Computed values

[optB86b-vdW on r²SCAN geometries] orthorhombic rhodium silicide (#62), gold impurity atoms dissolved, rich limits from the elemental reference phases or the onset of spontaneous vacancy formation, neglecting secondary compound phases (remark: the same calculation in r2SCAN missed its lab check; this route is in doubt): Rh-rich equilibrium activation enthalpy of diffusion via V_Rh, with its most stable site as the zero of energy = 5.40 eV, activation energy for Rh-vacancy-mediated diffusion at equilibrium under Si-rich conditions, referenced to the most stable site = 3.79 eV